DFT results

At the r2SCAN+D3(BJ) level, ordered Hf0.25Zr0.75Se3 (#8) shows an electron effective mass of 0.42 electron masses. According to r2SCAN+D3(BJ), brownmillerite barium indium oxide (-1% uniaxial strain along [010]) has an electron effective mass of 0.28 electron masses. At the PBEsol level, CaLu4O8Sr (#38) shows an electron effective mass of 0.66 electron masses. According to rev-vdW-DF2, Ga3SSe2 (#156) has an electron effective mass of 0.14 electron masses. According to r2SCAN, GeO8Si2Ti (#143) has an electron effective mass of 3.59 electron masses. According to rev-vdW-DF2, Bi2Ge2S2Te3 (#160) (-1.6% biaxial strain in the (0001) plane) has an electron effective mass of 0.23 electron masses. According to r2SCAN, GaSiO3 (P-31m) has an electron effective mass of 0.40 electron masses. According to HLE17, PtS7Sn3Te (#160) (+1% uniaxial strain along [0001]) (remark: doubtful) has an electron effective mass of 0.60 electron masses.